{"formula": "rock salt ZnO with S on 8.33% of the anion sites", "case": "fully relaxed Zn₄₈O₄₄S₄ supercell", "xc": "r2SCAN+rVV10", "Bader charge of Zn (average) [e]": 1.31, "Bader charge of O (average) [e]": -1.33, "Bader charge of S (average) [e]": -1.03}
{"formula": "B1-phase ZnO with Na occupying 25% and Sc occupying 25% of cation sites", "case": "fully relaxed, single Zn₂₄Na₁₂Sc₁₂O₄₈ SQS", "xc": "r2SCAN+rVV10", "Bader charge of Zn (average) [e]": 1.30, "Bader charge of Sc (average) [e]": 2.06, "Bader charge of Na (average) [e]": 0.85, "Bader charge of O (average) [e]": -1.38}
{"formula": "zinc blende ZnO with Sc on 12.5% of the cation sites and compensating vacancies on 6.25% of the cation sites", "case": "stress-free, one quasi-random Zn39Sc6O48 cell", "xc": "r2SCAN+rVV10", "Bader charge of Zn (average) [e]": 1.28, "Bader charge of Sc (average) [e]": 2.05, "Bader charge of O (average) [e]": -1.29}
{"formula": "ZB ZnO containing 16.7% sodium and 16.7% indium (cation basis)", "case": "fully relaxed, single Zn₃₂Na₈In₈O₄₈ SQS", "xc": "r2SCAN+rVV10", "Bader charge of Zn (average) [e]": 1.27, "Bader charge of In (average) [e]": 1.81, "Bader charge of Na (average) [e]": 0.85, "Bader charge of O (average) [e]": -1.29}
{"formula": "cubic rocksalt (B1) Zn₀.₆₇Mg₀.₃₃O doped with aluminum on 12.5% of the cation sites, charge-balanced by vacancies on 6.25% of the cation sites", "case": "fully relaxed, single Zn₂₃Mg₁₆Al₆O₄₈ SQS", "xc": "r2SCAN+rVV10", "Bader charge of Zn (average) [e]": 1.32, "Bader charge of Mg (average) [e]": 1.75, "Bader charge of Al (average) [e]": 2.58, "Bader charge of O (average) [e]": -1.54}
{"formula": "cubic rocksalt (B1) ZnO doped with germanium on 4.17% of the cation sites, charge-balanced by vacancies on 4.17% of the cation sites", "case": "fully relaxed, single Zn₄₄Ge₂O₄₈ SQS", "xc": "r2SCAN+rVV10", "Bader charge of Zn (average) [e]": 1.34, "Bader charge of Ge (average) [e]": 2.48, "Bader charge of O (average) [e]": -1.33}